DFT results

Calculations on B1 Li1 (P63/mmc, #194) with r2SCAN yield a real permittivity ε′ at 633 nm of -11 and an ε2 at 633 nm of 7.1.